Calculated properties

Formula, Space group, Functional, Remark, Result
Be3 N4 W1, Pmn21, AFQMC on cohesion (with the RPA's size correction), -, cohesive energy by AFQMC 5.78 eV per atom; share of the cohesive energy that comes from correlation 42 %
Ag16 F48 Mn1 Zn15, I4/mmm, r²SCAN, the magnetic order is undecided, largest atomic moment 3.94 μB; magnetisation 0.06 T; lead of parallel spins over the best other order 0.0 meV per magnetic atom
Ag2 Ba4 Bi2 Pb1 Se2 Te4, R-3m, r2SCAN+rVV10, -, shear modulus 13 GPa; Young's modulus 36 GPa
Co1 Sn1 Zn2, P42/mnm, GGA-PBEsol, -, bulk modulus 99 GPa